platinum dialuminide in Fm-3m, no. 225 (fluorite-type structure, in compression along [111], other stresses relaxed) was studied in RPBE, where its compressive Cauchy stress at a compressive strain of 0.8% equals 0.97 GPa, its compressive Cauchy stress at a compressive strain of 2% equals 2.34 GPa, its compressive Cauchy stress at a compressive strain of 4% equals 4.86 GPa and its compressive Cauchy stress at a compressive strain of 6% equals 7.63 GPa.